r²SCAN molecular dynamics run on Si (Fd3̄m), Si primary knock-on atom (PKA), bonded to 4 Si, 144-atom cell at 0 K, kicked about 3° off [210], 38° from pointing at a bonded neighbour, on a line that passes 1.4 Å from the Si atom 3.6 Å ahead finished: maximum PKA displacement at a recoil energy of 6.91 eV = 1.49 Å, maximum PKA displacement at a recoil energy of 9.95 eV = 2.29 Å, maximum PKA displacement at a recoil energy of 11.9 eV = 2.55 Å, maximum PKA displacement at a recoil energy of 14.3 eV = 2.73 Å, maximum PKA displacement at a recoil energy of 15.7 eV = 2.81 Å, maximum PKA displacement at a recoil energy of 17.2 eV = 4.68 Å